Calculated properties

| Crystal | Case | Method | Remark | Result |
|---|---|---|---|---|
| clean Co(0001) | ordered monolayer of the phosphonic acid C2H7O3P (R-PO(OH)2 → RPO3H* + ½ H2, R = ethyl) | BEEF-vdW on rev-vdW-DF2 geometries | this kind of calculation missed its lab check | surface coverage that minimizes the energy per molecule (out of 3.17, 3.81 and 4.76) 3.17 molecules/nm² |
| adsorbate-free monoclinic HfO₂(1̄11) surface | ordered monolayer of the thiol C11H25NS (R-SH → RS* + H*, R = 11-aminoundecyl, H* on a surface anion) | optB88-vdW on rev-vdW-DF2 geometries | this kind of calculation missed its lab check; at one density or more, protons moved, so the layer isn't quite the equation's product | energetically most favourable coverage on a per-molecule basis, of 2.29 and 4.58 2.29 molecules/nm² |
| clean Ag(111) | ordered monolayer of the thiol C4H10S (R-SH → RS* + ½ H2, R = butyl) | BEEF-vdW on rev-vdW-DF2 geometries | this kind of calculation missed its lab check; without the metal adatoms that real thiolates bind | surface coverage that minimizes the energy per molecule (out of 3.97, 4.63 and 5.56) 3.97 molecules/nm² |
| clean Cu(111) | ordered monolayer of the sulfonic acid C6H6O3S (R-SO3H → RSO3* + ½ H2, R = phenyl) | r2SCAN+rVV10 on rev-vdW-DF2 geometries | this kind of calculation missed its lab check | surface coverage that minimizes the energy per molecule (out of 3.64, 4.55 and 5.21) 4.55 molecules/nm² |
| unmodified Cu₂O (111) surface | ordered monolayer of the thiol C12H10S (R-SH → RS* + H*, R = biphenyl-4-yl, H* on a surface anion) | r2SCAN+rVV10 on rev-vdW-DF2 geometries | this kind of calculation missed its lab check; a non-stoichiometric surface may be more stable; at one density or more, the molecules pull a cation off the surface, and may etch it; at one density or more, includes a rearrangement of the surface | energetically most favourable coverage on a per-molecule basis, of 3.23 and 4.84 3.23 molecules/nm² |
| bare monoclinic ZrO2(-111) | ordered monolayer of the phosphonic acid C4H11O3P (R-PO(OH)2 → RPO3H* + H*, R = butyl, H* on a surface anion) | rev-vdW-DF2 | this kind of calculation missed its lab check; at one density or more, a proton has passed between the heads, so the equation gives their average form; at one density or more, protons moved, so the layer isn't quite the equation's product | energetically most favourable coverage on a per-molecule basis, of 2.25 and 4.51 2.25 molecules/nm² |
| clean Mo(110) | ordered monolayer of the carboxylic acid C5H10O2 (R-COOH → RCOO* + ½ H2, R = butyl) | optB88-vdW on rev-vdW-DF2 geometries | this kind of calculation missed its lab check; at one density or more, a carboxylate has bent over, and binds through its carbon too | surface coverage that minimizes the energy per molecule (out of 3.58, 4.09 and 4.77) 3.58 molecules/nm² |
| bare W(110) | ordered monolayer of the thiol C2H6S (R-SH → RS* + ½ H2, R = ethyl) | BEEF-vdW on rev-vdW-DF2 geometries | this kind of calculation missed its lab check | surface coverage that minimizes the energy per molecule (out of 3.54, 4.04 and 4.72) 3.54 molecules/nm² |
| pristine (0001) face of the α polymorph of Al₂O₃ | ordered monolayer of the alcohol C4H10O (R-OH → RO* + H*, R = butyl, H* on a surface anion) | r2SCAN+rVV10 on rev-vdW-DF2 geometries | this kind of calculation missed its lab check; at one density or more, protons moved, so the layer isn't quite the equation's product; at one density or more, a surface atom has sunk, which raises the work function, and another form may be as low | surface coverage that minimizes the energy per molecule (out of 2.56, 3.41 and 5.11) 2.56 molecules/nm² |
| α-quartz SiO₂(0001) slab with a geminal hydroxyl coverage of 9.7 OH/nm² | ordered monolayer of the aminosilane C16H21NSi (O-H* + R-SiMe2(NMe2) → O-SiMe2R* + HNMe2, R = biphenyl-4-yl) | r2SCAN+rVV10 on rev-vdW-DF2 geometries | this kind of calculation missed its lab check; at one density or more, includes a rearrangement of the surface | surface coverage that minimizes the energy per molecule (out of 1.95, 2.44 and 3.25) 1.95 molecules/nm² |
| clean Ta(110) | ordered monolayer of the carboxylic acid C13H26O2 (R-COOH → RCOO* + ½ H2, R = dodecyl) | r2SCAN+rVV10 on rev-vdW-DF2 geometries | this kind of calculation missed its lab check; at one density or more, a carboxylate has bent over, and binds through its carbon too | surface coverage that minimizes the energy per molecule (out of 3.72, 4.35 and 5.21) 3.72 molecules/nm² |
| Si(100)-(2×1), with one H on each dimer atom | ordered monolayer of the alkyne C12H5F17 (Si-H* + R-C≡CH → Si-CH=CHR*, R = 1H,1H,2H,2H-perfluorodecyl) | r2SCAN+rVV10 on rev-vdW-DF2 geometries | this kind of calculation missed its lab check | energetically most favourable coverage on a per-molecule basis, of 2.26 and 3.38 3.38 molecules/nm² |
| pristine anatase TiO₂(101) | ordered monolayer of the carboxylic acid C12H24O2 (R-COOH → RCOO* + H*, R = undecyl, H* on a surface anion) | r2SCAN+rVV10 on rev-vdW-DF2 geometries | this kind of calculation missed its lab check | surface coverage that minimizes the energy per molecule (out of 2.58, 3.45 and 5.17) 2.58 molecules/nm² |
| clean Ru(0001) | ordered monolayer of the phosphonic acid C8H19O3P (R-PO(OH)2 → RPO3* + H2, R = octyl) | rev-vdW-DF2 | this kind of calculation missed its lab check | surface coverage that minimizes the energy per molecule (out of 3.17, 3.97 and 4.54) 3.97 molecules/nm² |
| bare monoclinic WO3(001) | ordered monolayer of the sulfonic acid C4H10O3S (R-SO3H → RSO3* + H*, R = butyl, H* on a surface anion) | r2SCAN+rVV10 on rev-vdW-DF2 geometries | this kind of calculation missed its lab check; at one density or more, protons moved, so the layer isn't quite the equation's product | energetically most favourable coverage on a per-molecule basis, of 1.84 and 3.69 1.84 molecules/nm² |
| clean Au(111) | ordered monolayer of the thiol C12H10S (R-SH → RS* + ½ H2, R = biphenyl-4-yl) | rev-vdW-DF2 | this kind of calculation missed its lab check; without the metal adatoms that real thiolates bind; without the herringbone reconstruction | surface coverage that minimizes the energy per molecule (out of 3.43, 3.92 and 4.58) 3.43 molecules/nm² |